According to HSE06, Re on Mo's site beside an adatom of H in free-standing monolayer 2H-MoTe2 (remark: the same atoms are lower as another defect; such sites, shapes and spins missed their lab check) has a nearest-neighbor distance of the Re atom (to Te) in the -1 charge state of 2.61 Å, a net atomic charge of Re from Bader analysis, charge state -1 of 0.13 e, a nearest-neighbor distance of the H atom (to Mo) in the -1 charge state of 1.69 Å, a h_H above the outer atomic plane (q = -1) of 0.06 Å and a net atomic charge of H from Bader analysis, charge state -1 of -0.23 e.